Relaxed structures from a DFT study of Cd on Si's site at the Frank partial of interstitial type in Si (Fd-3m)

They can include metastable forms and reference structures, such as a clean host or a free molecule. Learned potentials proposed many of the starting structures, and made any amorphous part.

The defect in the dipole's cell (CdSi623), relaxed in r2SCAN:
624
Lattice="20.0514 -20.3168 -0.0005 20.2121 20.3168 -0.0013 0 0 15.3992" pbc="T T T"
Si 25.361 -12.389 0.016
Si 18.646 -9.757 0.025
Si 14.105 -9.17 0.001
Si 25.552 6.784 0.039
Si 18.796 9.021 0.04
Si 25.559 9.176 0.002
Si 21.042 9.771 0.018
Si 14.339 12.403 0.021
Si 25.375 -10.046 0.065
Si 27.662 -9.517 0.108
Si 20.898 -9.011 0.051
Si 27.657 -7.134 0.125
Si 14.128 -6.776 0.052
Si 20.92 -6.66 0.092
Si 29.92 -6.551 0.135
Si 23.201 -5.972 0.11
Si 16.364 -5.901 0.092
Si 23.243 -3.596 0.148
Si 16.378 -3.52 0.136
Si 11.794 -2.811 0.129
Si 18.658 -2.742 0.142
Si 21.032 2.747 0.132
Si 27.891 2.824 0.117
Si 23.308 3.529 0.119
Si 16.451 3.602 0.146
Si 23.32 5.909 0.066
Si 16.494 5.979 0.104
Si 9.782 6.562 0.132
Si 18.772 6.669 0.081
Si 12.046 7.145 0.122
Si 12.052 9.528 0.107
Si 14.332 10.059 0.061
Si 29.937 -4.154 0.177
Si 25.529 -2.886 0.172
Si 18.708 -0.37 0.201
Si 20.983 0.374 0.198
Si 14.164 2.898 0.178
Si 9.762 4.165 0.177
Si 25.518 -0.464 0.282
Si 14.172 0.478 0.297
Si 11.913 -0.294 0.432
Si 27.778 0.306 0.423
Si 8.303 -1.34 1.472
Si 31.39 1.35 1.467
Si 6.015 -1.136 1.594
Si 33.738 -1.113 1.646
Si 33.677 1.148 1.587
Si 19.749 -19.151 1.729
Si 35.848 -1.942 1.728
Si 5.957 1.125 1.65
Si 3.849 1.957 1.728
Si 37.815 1.979 1.718
Si 22.091 18.35 1.724
Si 19.944 19.156 1.736
Si 17.562 -15.996 1.818
Si 19.759 -15.21 1.826
Si 6.384 -4.769 1.84
Si 8.5 -3.635 1.843
Si 31.184 3.646 1.833
Si 33.302 4.779 1.829
Si 19.937 15.218 1.849
Si 22.132 16.008 1.832
Si 24.126 -16.061 1.855
Si 26.45 -13.251 1.938
Si 13.07 -13.212 1.858
Si 19.758 -12.88 1.86
Si 15.253 -12.238 1.871
Si 21.991 -12.144 1.91
Si 15.259 -9.881 1.925
Si 10.773 -9.579 1.877
Si 17.493 -9.031 1.943
Si 10.845 -7.199 1.89
Si 33.333 -4.727 1.894
Si 35.628 -4.242 1.864
Si 6.37 4.74 1.89
Si 28.825 7.207 1.88
Si 22.186 9.03 1.947
Si 28.859 9.585 1.882
Si 24.411 9.887 1.926
Si 17.705 12.157 1.918
Si 24.425 12.245 1.886
Si 19.938 12.886 1.895
Si 26.607 13.222 1.867
Si 13.255 13.263 1.945
Si 28.757 -10.438 2.028
Si 22.007 -9.809 1.978
Si 24.288 -9.184 1.995
Si 31.004 -7.487 2.043
Si 24.308 -6.82 2.032
Si 17.517 -6.67 2.014
Si 12.969 -6.036 1.977
Si 19.779 -5.891 2.025
Si 12.963 -3.598 2.043
Si 26.721 3.605 2.032
Si 19.911 5.89 2.01
Si 26.707 6.042 1.967
Si 22.172 6.667 1.988
Si 15.389 6.828 2.025
Si 8.701 7.5 2.04
Si 15.414 9.192 1.989
Si 17.686 9.821 1.963
Si 10.968 10.449 2.03
Si 26.588 -6.201 2.054
Si 26.623 -3.793 2.087
Si 19.81 -3.527 2.063
Si 28.901 -3.146 2.137
Si 22.098 -2.793 2.077
Si 15.227 -2.749 2.069
Si 22.122 -0.416 2.13
Si 17.57 0.414 2.135
Si 24.462 2.745 2.05
Si 17.593 2.793 2.075
Si 10.794 3.158 2.138
Si 19.88 3.526 2.053
Si 13.071 3.805 2.09
Si 13.109 6.211 2.052
Si 15.304 -0.348 2.192
Si 24.388 0.349 2.179
Si 28.813 -0.708 2.422
Si 10.878 0.72 2.428
Si 8.827 -0.069 3.334
Si 30.864 0.08 3.329
Si 5.041 -1.93 3.541
Si 34.653 1.937 3.534
Si 32.538 -1.583 3.566
Si 2.887 -1.162 3.639
Si 36.809 1.173 3.633
Si 7.156 1.597 3.571
Si 20.768 -18.361 3.656
Si 20.849 -16.025 3.731
Si 16.46 -15.235 3.747
Si 36.846 -1.141 3.653
Si 2.855 1.149 3.653
Si 34.504 4.226 3.745
Si 18.932 18.359 3.669
Si 23.059 -15.264 3.782
Si 23.091 -12.95 3.828
Si 16.421 -12.913 3.79
Si 18.639 -12.12 3.781
Si 11.903 -10.243 3.8
Si 14.047 -9.177 3.822
Si 9.699 -6.543 3.806
Si 5.182 -4.218 3.756
Si 9.725 -4.152 3.79
Si 32.25 -3.869 3.816
Si 7.449 3.882 3.815
Si 29.956 4.16 3.78
Si 29.97 6.549 3.795
Si 32.099 7.71 3.782
Si 27.728 10.245 3.815
Si 21.048 12.113 3.825
Si 27.777 12.61 3.796
Si 23.26 12.921 3.807
Si 16.616 12.962 3.84
Si 23.225 15.242 3.764
Si 16.645 15.277 3.793
Si 18.862 16.016 3.77
Si 25.371 -12.391 3.863
Si 25.408 -10.049 3.899
Si 18.64 -9.781 3.86
Si 27.684 -9.517 3.947
Si 20.895 -9.02 3.917
Si 14.121 -6.785 3.902
Si 20.921 -6.671 3.945
Si 23.321 5.909 3.917
Si 18.771 6.669 3.931
Si 25.554 6.784 3.89
Si 18.796 9.02 3.891
Si 25.569 9.177 3.852
Si 21.041 9.771 3.869
Si 14.326 10.059 3.91
Si 14.338 12.404 3.871
Si 27.659 -7.134 3.973
Si 29.922 -6.55 3.984
Si 23.2 -5.978 3.963
Si 16.367 -5.934 3.951
Si 29.938 -4.152 4.027
Si 23.242 -3.601 3.999
Si 16.383 -3.539 3.992
Si 25.528 -2.888 4.022
Si 11.796 -2.814 3.977
Si 18.66 -2.756 3.997
Si 20.982 0.37 4.049
Si 21.031 2.744 3.982
Si 27.888 2.822 3.966
Si 14.165 2.894 4.023
Si 23.308 3.527 3.969
Si 16.451 3.602 3.995
Si 9.761 4.167 4.027
Si 16.494 5.979 3.953
Si 9.781 6.564 3.982
Si 12.044 7.147 3.972
Si 12.043 9.529 3.955
Si 25.517 -0.466 4.131
Si 18.708 -0.379 4.053
Si 14.174 0.471 4.139
Si 11.913 -0.296 4.279
Si 27.776 0.305 4.273
Si 8.302 -1.34 5.322
Si 31.389 1.35 5.316
Si 6.015 -1.136 5.444
Si 33.676 1.148 5.437
Si 33.737 -1.114 5.497
Si 5.957 1.126 5.501
Si 19.751 -19.14 5.586
Si 35.848 -1.94 5.581
Si 3.848 1.957 5.58
Si 37.814 1.982 5.567
Si 22.091 18.352 5.575
Si 19.945 19.163 5.59
Si 24.124 -16.06 5.708
Si 17.562 -15.99 5.667
Si 19.774 -15.245 5.653
Si 13.054 -13.219 5.704
Si 19.79 -12.919 5.668
Si 15.229 -12.248 5.707
Si 15.176 -9.89 5.742
Si 10.79 -9.579 5.742
Si 17.361 -9.091 5.685
Si 10.846 -7.199 5.74
Si 6.385 -4.769 5.691
Si 33.332 -4.727 5.745
Si 35.627 -4.241 5.715
Si 8.503 -3.636 5.692
Si 31.178 3.644 5.682
Si 6.368 4.741 5.743
Si 33.294 4.774 5.677
Si 28.83 7.208 5.734
Si 28.872 9.587 5.74
Si 24.426 12.245 5.736
Si 19.938 12.886 5.746
Si 26.609 13.221 5.717
Si 19.937 15.218 5.7
Si 22.131 16.01 5.682
Si 26.449 -13.25 5.791
Si 22.011 -12.142 5.755
Si 22.068 -9.805 5.816
Si 24.332 -9.188 5.82
Si 12.968 -6.036 5.829
Si 26.71 6.043 5.819
Si 22.172 6.667 5.838
Si 22.189 9.03 5.796
Si 15.41 9.192 5.837
Si 17.684 9.821 5.812
Si 24.415 9.887 5.774
Si 17.705 12.157 5.768
Si 13.254 13.264 5.795
Si 28.751 -10.437 5.883
Si 31.003 -7.486 5.894
Si 24.312 -6.822 5.883
Si 17.522 -6.722 5.891
Si 26.591 -6.199 5.903
Si 19.784 -5.925 5.887
Si 26.627 -3.79 5.937
Si 12.963 -3.598 5.891
Si 19.808 -3.549 5.918
Si 22.097 -2.801 5.929
Si 15.225 -2.744 5.914
Si 24.462 2.744 5.9
Si 17.593 2.793 5.923
Si 19.88 3.526 5.902
Si 26.722 3.606 5.883
Si 13.071 3.802 5.937
Si 19.912 5.891 5.859
Si 13.109 6.21 5.9
Si 15.388 6.828 5.874
Si 8.701 7.5 5.892
Si 10.963 10.45 5.884
Si 28.904 -3.144 5.986
Si 22.12 -0.421 5.98
Si 15.303 -0.345 6.036
Si 24.387 0.347 6.029
Si 17.569 0.415 5.983
Si 10.793 3.157 5.987
Si 28.814 -0.705 6.273
Si 10.879 0.719 6.277
Si 8.828 -0.07 7.184
Si 30.865 0.083 7.181
Si 5.037 -1.925 7.391
Si 32.537 -1.583 7.418
Si 7.157 1.597 7.421
Si 34.653 1.938 7.383
Si 20.764 -18.334 7.516
Si 18.638 -12.226 7.539
Si 2.883 -1.154 7.49
Si 36.847 -1.136 7.504
Si 2.849 1.16 7.505
Si 36.811 1.18 7.485
Si 18.932 18.359 7.519
Si 20.837 -15.986 7.602
Si 23.057 -15.258 7.636
Si 16.452 -15.23 7.594
Si 16.406 -12.897 7.629
Si 5.181 -4.215 7.605
Si 9.725 -4.152 7.64
Si 29.961 4.165 7.633
Si 34.497 4.227 7.594
Si 29.979 6.555 7.649
Si 32.112 7.718 7.641
Si 27.778 12.611 7.647
Si 23.225 15.243 7.613
Si 16.645 15.277 7.643
Si 18.861 16.016 7.619
Si 23.09 -12.944 7.682
Si 25.37 -12.388 7.718
Si 11.937 -10.235 7.669
Si 14.094 -9.166 7.713
Si 9.701 -6.543 7.656
Si 32.249 -3.868 7.667
Si 7.449 3.882 7.666
Si 25.555 6.784 7.74
Si 18.796 9.02 7.739
Si 25.57 9.177 7.702
Si 21.042 9.771 7.717
Si 27.728 10.246 7.666
Si 21.048 12.113 7.674
Si 14.337 12.403 7.721
Si 23.26 12.921 7.657
Si 16.615 12.962 7.69
Si 25.391 -10.045 7.765
Cd 18.689 -9.673 7.78
Si 27.672 -9.517 7.807
Si 21.088 -9.014 7.779
Si 27.658 -7.133 7.825
Si 14.122 -6.775 7.752
Si 20.95 -6.673 7.808
Si 29.921 -6.55 7.834
Si 23.215 -5.958 7.815
Si 16.361 -5.916 7.798
Si 16.379 -3.531 7.831
Si 11.797 -2.814 7.826
Si 18.658 -2.752 7.841
Si 21.032 2.745 7.831
Si 27.892 2.827 7.818
Si 23.309 3.528 7.818
Si 16.451 3.602 7.844
Si 23.322 5.909 7.766
Si 16.494 5.979 7.802
Si 9.781 6.563 7.833
Si 18.771 6.669 7.78
Si 12.044 7.146 7.822
Si 12.043 9.529 7.806
Si 14.325 10.059 7.76
Si 29.938 -4.152 7.877
Si 23.257 -3.585 7.85
Si 25.539 -2.876 7.872
Si 18.708 -0.376 7.9
Si 20.983 0.371 7.897
Si 14.164 2.894 7.871
Si 9.761 4.166 7.877
Si 25.523 -0.457 7.981
Si 14.174 0.473 7.986
Si 11.914 -0.296 8.128
Si 27.781 0.312 8.123
Si 8.302 -1.34 9.171
Si 31.392 1.356 9.167
Si 6.015 -1.135 9.293
Si 33.738 -1.11 9.346
Si 33.679 1.152 9.29
Si 19.748 -19.137 9.435
Si 35.848 -1.939 9.429
Si 5.958 1.127 9.351
Si 3.849 1.96 9.43
Si 37.817 1.999 9.417
Si 22.089 18.355 9.424
Si 19.943 19.165 9.438
Si 17.561 -15.969 9.516
Si 19.751 -15.16 9.515
Si 19.748 -12.797 9.544
Si 6.384 -4.767 9.54
Si 8.503 -3.635 9.542
Si 31.187 3.652 9.534
Si 33.303 4.79 9.532
Si 19.937 15.219 9.549
Si 22.13 16.012 9.531
Si 24.123 -16.057 9.561
Si 13.083 -13.198 9.559
Si 26.45 -13.249 9.643
Si 15.264 -12.204 9.577
Si 22.003 -12.122 9.604
Si 10.791 -9.578 9.594
Si 10.848 -7.198 9.592
Si 33.332 -4.727 9.595
Si 35.627 -4.24 9.564
Si 6.368 4.742 9.594
Si 28.831 7.209 9.584
Si 22.189 9.03 9.645
Si 28.873 9.588 9.59
Si 24.415 9.887 9.623
Si 17.705 12.157 9.617
Si 24.427 12.245 9.586
Si 19.938 12.886 9.595
Si 26.609 13.223 9.567
Si 13.254 13.264 9.645
Si 28.751 -10.437 9.737
Si 15.233 -9.843 9.66
Si 22.106 -9.788 9.705
Si 24.359 -9.179 9.726
Si 31.003 -7.487 9.744
Si 24.321 -6.813 9.734
Si 12.968 -6.032 9.681
Si 19.773 -5.894 9.723
Si 12.963 -3.595 9.743
Si 26.723 3.608 9.733
Si 19.912 5.891 9.708
Si 26.711 6.045 9.669
Si 22.173 6.668 9.687
Si 15.388 6.827 9.724
Si 8.701 7.5 9.744
Si 15.411 9.192 9.687
Si 17.684 9.82 9.661
Si 10.963 10.449 9.735
Si 17.398 -8.923 9.762
Si 17.483 -6.604 9.764
Si 26.598 -6.193 9.755
Si 26.63 -3.786 9.788
Si 19.813 -3.527 9.763
Si 28.907 -3.141 9.837
Si 22.101 -2.789 9.776
Si 15.225 -2.738 9.763
Si 22.124 -0.412 9.83
Si 17.569 0.417 9.831
Si 24.464 2.748 9.751
Si 17.594 2.794 9.771
Si 10.794 3.157 9.837
Si 19.88 3.527 9.752
Si 13.072 3.801 9.787
Si 13.109 6.209 9.75
Si 15.302 -0.342 9.883
Si 24.39 0.352 9.879
Si 28.816 -0.703 10.122
Si 10.88 0.718 10.127
Si 8.828 -0.07 11.033
Si 30.866 0.086 11.029
Si 5.035 -1.923 11.24
Si 34.656 1.945 11.235
Si 32.538 -1.58 11.266
Si 2.881 -1.151 11.339
Si 36.812 1.182 11.331
Si 7.157 1.597 11.271
Si 20.759 -18.323 11.357
Si 20.829 -15.972 11.444
Si 36.848 -1.133 11.351
Si 2.844 1.165 11.354
Si 34.51 4.235 11.444
Si 18.932 18.36 11.368
Si 23.052 -15.254 11.485
Si 16.464 -15.216 11.452
Si 16.428 -12.894 11.492
Si 23.081 -12.941 11.53
Si 18.631 -12.061 11.49
Si 11.918 -10.233 11.533
Si 9.701 -6.543 11.506
Si 5.18 -4.213 11.454
Si 9.726 -4.152 11.491
Si 32.251 -3.866 11.517
Si 7.449 3.882 11.516
Si 29.962 4.165 11.482
Si 29.982 6.555 11.497
Si 32.115 7.72 11.488
Si 27.728 10.246 11.516
Si 21.048 12.112 11.523
Si 27.778 12.611 11.496
Si 23.26 12.921 11.506
Si 16.616 12.962 11.539
Si 23.225 15.244 11.462
Si 16.645 15.277 11.492
Si 18.861 16.017 11.469
Si 25.365 -12.387 11.568
Si 25.421 -10.046 11.637
Si 18.629 -9.72 11.583
Si 14.065 -9.161 11.572
Si 20.897 -9.004 11.59
Si 14.122 -6.765 11.609
Si 20.924 -6.655 11.644
Si 23.322 5.911 11.616
Si 18.771 6.669 11.63
Si 25.555 6.785 11.59
Si 18.795 9.02 11.588
Si 25.57 9.178 11.551
Si 21.041 9.771 11.566
Si 14.326 10.059 11.61
Si 14.338 12.403 11.571
Si 27.693 -9.517 11.672
Si 27.663 -7.132 11.677
Si 29.924 -6.548 11.685
Si 23.205 -5.969 11.659
Si 16.342 -5.844 11.667
Si 29.94 -4.151 11.727
Si 23.245 -3.593 11.698
Si 16.366 -3.482 11.705
Si 25.531 -2.883 11.722
Si 11.796 -2.813 11.677
Si 18.657 -2.738 11.691
Si 20.984 0.378 11.748
Si 21.033 2.749 11.681
Si 27.892 2.825 11.667
Si 14.165 2.894 11.721
Si 23.31 3.53 11.668
Si 16.451 3.602 11.694
Si 9.761 4.165 11.728
Si 16.494 5.979 11.652
Si 9.781 6.563 11.684
Si 12.045 7.145 11.672
Si 12.043 9.528 11.657
Si 25.52 -0.462 11.831
Si 18.71 -0.366 11.75
Si 14.174 0.473 11.838
Si 11.914 -0.296 11.978
Si 27.779 0.308 11.973
Si 8.301 -1.34 13.02
Si 31.392 1.354 13.017
Si 6.014 -1.135 13.143
Si 33.679 1.151 13.138
Si 33.738 -1.111 13.196
Si 5.956 1.127 13.2
Si 19.75 -19.136 13.28
Si 35.849 -1.939 13.276
Si 3.847 1.96 13.279
Si 37.815 1.987 13.269
Si 22.09 18.353 13.273
Si 19.945 19.167 13.285
Si 24.12 -16.057 13.409
Si 17.561 -15.987 13.368
Si 19.754 -15.189 13.377
Si 13.076 -13.207 13.408
Si 19.75 -12.855 13.408
Si 15.258 -12.226 13.424
Si 10.844 -7.197 13.445
Si 6.383 -4.767 13.389
Si 33.333 -4.726 13.444
Si 35.628 -4.24 13.413
Si 8.502 -3.635 13.391
Si 31.187 3.649 13.383
Si 6.366 4.741 13.443
Si 33.305 4.784 13.38
Si 28.83 7.208 13.433
Si 28.862 9.586 13.446
Si 24.425 12.245 13.435
Si 19.939 12.885 13.444
Si 26.607 13.223 13.415
Si 19.937 15.217 13.398
Si 22.131 16.011 13.381
Si 26.447 -13.25 13.492
Si 21.988 -12.136 13.456
Si 15.265 -9.868 13.471
Si 22.01 -9.801 13.514
Si 10.776 -9.578 13.451
Si 24.291 -9.18 13.542
Si 17.498 -9.011 13.517
Si 12.964 -6.029 13.533
Si 26.711 6.044 13.518
Si 22.172 6.668 13.537
Si 22.186 9.03 13.494
Si 15.413 9.191 13.536
Si 17.686 9.82 13.51
Si 24.411 9.888 13.471
Si 17.705 12.156 13.467
Si 13.256 13.264 13.495
Si 28.761 -10.438 13.595
Si 31.005 -7.487 13.595
Si 24.31 -6.816 13.581
Si 17.512 -6.649 13.56
Si 26.591 -6.198 13.603
Si 19.778 -5.881 13.572
Si 26.625 -3.791 13.637
Si 12.961 -3.591 13.597
Si 19.811 -3.518 13.611
Si 22.1 -2.788 13.626
Si 15.215 -2.714 13.629
Si 24.464 2.747 13.6
Si 17.594 2.797 13.623
Si 19.88 3.528 13.602
Si 26.723 3.607 13.582
Si 13.073 3.8 13.638
Si 19.912 5.892 13.558
Si 13.111 6.208 13.6
Si 15.39 6.827 13.574
Si 8.7 7.499 13.593
Si 10.971 10.449 13.59
Si 28.903 -3.145 13.687
Si 22.124 -0.412 13.68
Si 15.297 -0.327 13.746
Si 17.569 0.421 13.684
Si 24.389 0.351 13.729
Si 10.795 3.156 13.687
Si 28.814 -0.706 13.972
Si 10.88 0.718 13.977
Si 8.828 -0.071 14.883
Si 30.865 0.082 14.878
Si 5.038 -1.926 15.09
Si 32.538 -1.583 15.115
Si 7.157 1.595 15.12
Si 34.655 1.941 15.084
Si 20.763 -18.339 15.21
Si 2.884 -1.157 15.189
Si 36.847 -1.14 15.201
Si 2.848 1.157 15.203
Si 36.81 1.173 15.182
Si 18.933 18.358 15.214
Si 20.834 -15.996 15.295
Si 23.05 -15.258 15.335
Si 16.465 -15.226 15.301
Si 16.427 -12.905 15.341
Si 18.641 -12.096 15.345
Si 5.181 -4.215 15.305
Si 9.722 -4.15 15.341
Si 29.961 4.163 15.331
Si 34.509 4.231 15.294
Si 29.979 6.553 15.346
Si 32.113 7.716 15.336
Si 27.774 12.611 15.346
Si 23.225 15.242 15.312
Si 16.646 15.277 15.341
Si 18.862 16.015 15.317
Si 23.08 -12.944 15.379
Si 11.94 -10.237 15.366
Si 9.696 -6.54 15.356
Si 32.249 -3.868 15.366
Si 7.451 3.88 15.363
Si 27.712 10.246 15.364
Si 21.048 12.113 15.374
Si 23.26 12.92 15.356
Si 16.617 12.963 15.389
